Crystal & Symmetry & Case & Theory & Calculated smallest direct gap [eV] \\
\hline
Zn2LaBiO6 & R-3 & +3.6% [11-20]/[1-100] shear strain & GW (G₀W₀@r2SCAN) & 3.675 \\